Q: What does DFT-PBE give for TaNb2N5 (Cmc2_1, orthorhombic) (remark: doubtful: it includes the strain energy of another functional's geometry)?
A: The energy of mixing from Ta3N5 and Nb3N5 in the Cmcm structure is 1.548 meV/atom.